Simulation summary

Calculations on gaseous WO(NMe2) (name: (dimethylamido)oxotungsten) with G0W0@ωB97X-D3(BJ)//ωB97X-D3(BJ) (remark: not checked against measurements) yield a binding energy of occupied level 13 (counted from the highest, with levels of like energy grouped) of 14.6 eV, a binding energy of occupied level 14 (counted from the highest, with levels of like energy grouped) of 15.9 eV, a binding energy of occupied level 15 (counted from the highest, with levels of like energy grouped) of 16.2 eV, a binding energy of occupied level 16 (counted from the highest, with levels of like energy grouped) of 16.7 eV, a binding energy of occupied level 17 (counted from the highest, with levels of like energy grouped) of 20.8 eV and a binding energy of occupied level 18 (counted from the highest, with levels of like energy grouped) of 23.7 eV. With G0W0@ωB97X-D3(BJ)//ωB97X-D3(BJ), we obtain for gaseous Nb(NH2)4 (name: tetraamidoniobium) (remark: not checked against measurements) a binding energy of occupied level 1 (counted from the highest, with levels of like energy grouped) of 6.2 eV, a binding energy of occupied level 2 (counted from the highest, with levels of like energy grouped) of 9.0 eV, a binding energy of occupied level 3 (counted from the highest, with levels of like energy grouped) of 9.4 eV, a binding energy of occupied level 4 (counted from the highest, with levels of like energy grouped) of 10.3 eV, a binding energy of occupied level 5 (counted from the highest, with levels of like energy grouped) of 12.5 eV and a binding energy of occupied level 6 (counted from the highest, with levels of like energy grouped) of 12.9 eV. Calculations on an ordinary Al–O bond near the interface between the Al2O3 film and the Ge(001) surface (0.9 Å into the amorphous Al2O3 from interface 1, the upper (001) face of Ge against Al2O3, total charge 0, reaction: Al-O + HF → Al-F + H-O) with r2SCAN meta-GGA (remark: one path at one site in one model; not checked against measurements) yield an energy of the initial state relative to the neutral site alone and HF in the gas of -0.46 eV. Calculations on the aqueous cleavage of the Ti-O bond of Ti(OH)3-OTi(OH)3 (a cluster model of TiO2) by HF (6 further explicit waters, etchant at 1 mol/L, a path on which the metal first binds the new group) with ωB97M-V/C-PCM//B3LYP-D4 (remark: this method missed its lab check; includes the metal's uptake of water; the metal may hold too few waters; forms with a further bridge, which can be much lower, were left out) yield a Gibbs energy of the reactant complex relative to the separated reactants (25 °C) of -33.0 kJ/mol, a Gibbs energy of the first transition state relative to the separated reactants (Ti-F forms, 25 °C) of 5.2 kJ/mol, a Gibbs energy of the intermediate relative to the separated reactants (with the bond whole and a new group other than water on the metal, 25 °C) of -66.9 kJ/mol, a Gibbs energy of the second transition state relative to the separated reactants (Ti-O breaks, 25 °C) of -9.4 kJ/mol and a Gibbs energy of the product complex relative to the separated reactants (25 °C) of -15.3 kJ/mol. With r2SCAN on r2SCAN+rVV10 geometries, we obtain for a surface F atom (bonded to Zn, and to Ta of the adsorbate; 1.0 Å below the adsorbate-free surface's top heavy atom) beside reacted TaCl5 (split into Cl4Ta (on F, O and Zn) and Cl (on Zn)) on wurtzite ZnO(10-10) fluorinated to 11.9 F/nm² (coverage 0.75 per nm²) (remark: the surface is metastable, as it has a lower form; other products may be lower) a Bader charge of F (ground state) of -0.71 e and a Bader charge of F (with the core hole, counting its charge) of -0.03 e. With transition-state theory on r2SCAN+rVV10, we obtain for the etch step (*Si)3CH + CH3(g) → (*Si)3C• + CH4(g) (CH3• taking H) on (000-1)-oriented 4H-SiC in which every outermost carbon atom carries one hydrogen atom (0.98 nm² cell) (remark: this method missed its lab check on barriers; on the hexagonally stacked one of this polytype's two terraces; semilocal DFT tends to lower or remove radicals' barriers) a log10 of the rate of crossing the barrier in s⁻¹ (from the gas at 1 Torr, per free site, 25 °C) of 1.1, a log10 of the rate of crossing the barrier in s⁻¹ (from the gas at 1 Torr, per free site, 250 °C) of 2.3, a log10 of the rate of crossing the barrier in s⁻¹ (from the gas at 1 Torr, per free site, 600 °C) of 3.1 and a log10 of the rate constant of crossing the barrier in s⁻¹ (from the adsorbed state, 25 °C) of 6.9. Calculations on wurtzite GaN with Li on 8.33% of the cation sites and Si on 16.7% of the cation sites (stress-free, one quasi-random Ga36Si8Li4N48 cell, uniform polarization reversal through the layered hexagonal structure) with DFT-LDA (remark: the same calculation in r2SCAN+rVV10 missed its lab check; real films switch at far lower fields) yield an intrinsic coercive field from the path's steepest slope (forward) of 46.4 MV/cm and an intrinsic coercive field from the path's steepest slope (backward) of 45.8 MV/cm. With HSE06 hybrid DFT, we obtain for Mo on Al's site in wurtzite AlN (P63mc) (charge 0, spin 1/2, about Cs symmetry, nucleus: Mo with 5 N at 1.98 to 2.63 Å, part of the defect and with the most spin) (remark: transition-metal guests' couplings missed their lab check; the ground state is unsure; the orbital term is left out, and may be large) a principal ⁹⁵Mo hyperfine value (smallest in size) of 46.0 MHz, a principal ⁹⁵Mo hyperfine value (middle in size) of 52.2 MHz, a principal ⁹⁵Mo hyperfine value (largest in size) of 129 MHz and a core-polarization part of the isotropic ⁹⁵Mo hyperfine coupling of 15.5 MHz. With HSE06 on r2SCAN geometries, we obtain for an O atom (bonded to 2 In, 1 Ga and 1 Zn; to 1 In, 2 Ga and 1 Zn without the defect; 3.51 Å from the defect) at interstitial H (charge +1; as a hydroxyl; nearest metals Ga at 2.5 Å, In at 2.6 Å, Zn at 2.7 Å, In at 2.8 Å and Ga at 2.8 Å) in a-In–Ga–Zn–O with cation ratio In:Ga:Zn = 2:3:1 (remark: such values missed their lab check; a learned potential made the glass) a quadrupole coupling C_Q of ¹⁷O of -3.17 MHz. With ωB97M-V//ωB97X-D3(BJ), we obtain for the reactant complex of the gas-phase abstraction Ni(EtCp)2 + CH3 → Ni(cyclo[C(CHCH3)CHCHCHCH])(EtCp) + CH4 (doublet) (remark: not checked against measurements) an enthalpy at 298 K relative to the separated reactants of -11.7 kJ/mol. Calculations on one HF molecule on free-standing monolayer h-BN with a 13-atom hole (the three rings about one B) whose 9 rim atoms each carry one H (in its physisorption well) with r2SCAN+rVV10 yield a distance of its centre of mass from the sheet's mid-plane of 1.77 Å, a lateral distance of its centre of mass from the defect's centre of 2.38 Å, an angle between the line from the molecule's F to its H and the normal that points away from the sheet of 135 degrees, a Bader charge of the molecule of -0.06 e, a shortest distance from the molecule's H to the sheet's N of 1.80 Å and a F-H bond length in the molecule of 0.954 Å. Calculations on a Zn atom (bonded to 4 O; to 3 O without the defect; 3.23 Å from the defect) at interstitial H (charge -1; as a hydroxyl; nearest metals Zn at 2.4 Å, Zn at 2.5 Å, Zn at 2.6 Å, Zn at 2.6 Å and Ga at 3.2 Å) in amorphous gallium zinc oxide with an atomic Ga:Zn ratio of 1:2 with HSE06 on r2SCAN geometries (remark: such values missed their lab check; a learned potential made the glass; metals trap two of the electrons, and in HSE06 such forms are almost never as stable as charge +1; includes a lasting rearrangement of the glass) yield a quadrupole coupling C_Q of ⁶⁷Zn of 38.5 MHz.